Computed values

Within r2SCAN+rVV10//rev-vdW-DF2, the reaction CH3CH(CH3)NCHCNC(CH2)CH2* → CH3CH(CH2)NCHCNC(CH2)CH2* + H* on Ni(111) (remark: the same calculation in rev-vdW-DF2 missed its lab check; its magnetic state may differ from rev-vdW-DF2's) is found to have an activation barrier relative to the adsorbed reactant of 0.78 eV.
the gas-phase reaction Zr(NMe2)3(OMe) → ZrH(NMe2)3 + HCHO was studied in ωB97M-V//PBE0-D3(BJ) (remark: not checked against measurements), where its reaction enthalpy change, ΔH_rxn (298 K) equals 249.5 kJ mol⁻¹, its ΔrG (298 K, 1 bar) equals 208 kJ mol⁻¹, its ΔrG (500 K, 1 bar) equals 177 kJ mol⁻¹ and its ΔrG (700 K, 1 bar) equals 144 kJ mol⁻¹.